According to r2SCAN, Zr2TaCN2 (I4mm) has a volume of 11.8 Å³ per atom.
According to PBEsol, Al3Cu3NbTa (P4mm) (-1.5% equibiaxial strain in (001)) (remark: without LO-TO splitting) has a top optical phonon of 368 cm⁻¹.
At the rigid-ion Morse (force field) level, CaSr2BaO4 (Cmmm) shows a bulk modulus of 79 GPa.
At the LDA level, ordered AlP0.2Sb0.8 (R3m) (at a pressure of 4.5 GPa) shows a volume of 25.3 Å³ per atom.
According to PET-OMAD-S (machine-learned potential), Tl2KRbBrCl3 (Pm) has an energy of formation of -1.44 eV per atom.
According to HSE06, Cu2AgPS4 (Pmn2_1) (uniaxial ε_[010] = +2.4%, ε_⊥ = 0) has a computed smallest direct gap of 2.491 eV.
According to vdW-DF-C09, MnSnS4 (P2/m) (+1.5% shear strain between [010] and [001]) has a net moment of 0.49 μB per atom.
At the mTASK level, CdInAlTe4 (I-4) (on the lattice of ZnInAlTe4) shows a computed band gap of 2.00 eV.
At the r2SCAN level, In3ZnRh4V4 (I4mm) shows a volume of 16.0 Å³ per atom.
According to SevenNet-l3i5+D3(BJ) (machine-learned potential), Cs3TeO4F (P-43m) (-1.5% equibiaxial strain in (111)) has an energy relative to the unstrained cell of 1.665 meV/atom and a mean in-plane stress, positive in tension of -0.691 GPa.
At the PBEsol level, Al3GaIn4As8 (P-4m2) shows a mean electron mass of 0.04 electron masses.
At the MACE-MPA-0 (machine-learned potential) level, Ga6CuCa (P4/mmm) shows a bulk modulus of 55 GPa.
According to PBEsol, Al2NP (R3m) (remark: without LO-TO splitting) has a top optical phonon of 640 cm⁻¹.
At the PBEsol level, LaSrBa2O4 (C2/m) shows a density of states within about 0.4 eV of the Fermi level of 0.225 states/eV per atom, a shear modulus (Hill average) of 48.93 GPa, a Young's modulus (Hill average) of 125.1 GPa, a highest zone-centre vibration of the computed cell of 372.6 cm⁻¹, an energy of mixing from Ba3LaO4 and Sr3LaO4 in the C2/m structure of -8.823 meV/atom and a Poisson's ratio (Hill average) of 0.278.
According to r2SCAN, AgFr2AsCl6 (Fm-3m) (+2.4% biaxial strain in (001), no Poisson relaxation) (remark: without LO-TO splitting) has a top optical phonon of 244 cm⁻¹.
At the HSE06 level, Sn2CdPbTe3Se (Pmmm) (remark: doubtful: the cell and its end members may not have kept one structure) shows an energy of mixing from PbCdSn2Se4 and PbCdSn2Te4 in the Pmmm structure of 12.93 meV/atom.
At the PBEsol level, VZrSi (P4/nmm) shows a lowest optical phonon at the zone centre (negative if imaginary) of 148.5 cm⁻¹.
At the PET-OMAD-S (machine-learned potential) level, PtCd2BaSi (I4mm) shows a volume of 22.9 Å³ per atom.
At the MACE-MPA-0 (machine-learned potential) level, Sn5GeS2Se2Te2 (Cm) shows a volume of 28.2 Å³ per atom.
According to r2SCAN, Sc2Ag3 (I4/mmm) has a density of states within about 0.2 eV of the Fermi level of 0.620 states/eV per atom.
At the PET-MAD-S 1.6 (machine-learned potential) level, AlGa4InP6 (P3m1) (remark: without LO-TO splitting) shows a top optical phonon of 455 cm⁻¹.
According to PBEsol, YAuIn (P-62m) (on the lattice of YPdIn) has a lowest optical phonon at the zone centre (negative if imaginary) of 76.56 cm⁻¹.
According to HSE06, PbFe3 (P6_3/mmc) has a lowest optical phonon at the zone centre (negative if imaginary) of 74.32 cm⁻¹.
Measurements on unstrained SnSe2 (CdI2 type, P-3m1) find a smallest direct gap of 1.97 eV (single crystal, 77 K, allowed direct transitions, optical absorption edge). According to HSE06+D3(BJ), 1T-SnSe2 (P-3m1) (+4.5% uniaxial strain parallel to [11-20]) has a computed smallest direct gap of 1.449 eV, an energy relative to the unstrained cell of 14.66 meV/atom and a uniaxial stress, positive in tension of 4.020 GPa.
At the PBEsol level, Al3GaP2Sb2 (P-4m2) (+2% uniaxial strain parallel to [001]) (remark: doubtful) shows a static permittivity of 13.5.
At the optB86b-vdW level, SiGe2P4 (Fd-3m) (remark: doubtful: it includes the strain energy of another functional's geometry) shows an energy of mixing from Ge3P4 and Si3P4 in the Fd-3m structure of 42.16 meV/atom.
At the r²SCAN+D3(BJ)-ATM level, NbLu2LiO6 (R3) (remark: doubtful) shows a mean electron mass of 3.14 electron masses.
At the r2SCAN level, MoAl2 (Cmmm) shows a density of states within about 0.2 eV of the Fermi level of 0.679 states/eV per atom.
At the MVS level, InSb2Se (P-1) shows a hole mass (harmonic mean over directions) of 0.352 m_e.
According to r2SCAN, BiAgKCl6 (C2) has a lowest optical phonon at the zone centre (negative if imaginary) of 23.52 cm⁻¹.
At the r2SCAN level, TaW (Fd-3m) (keeping the WMo lattice) shows a density of states within about 0.2 eV of the Fermi level of 0.637 states/eV per atom, a Drude plasma energy (mean over directions) of 8.450 eV and a resistivity times mean free path, ρλ (mean over directions) of 6.146 10⁻¹⁶ Ω m².
At the r²SCAN+D3(BJ) level, Ir4P4Te3S (R3) (+1.5% equibiaxial strain in (0001)) shows a volume of 17.9 Å³ per atom.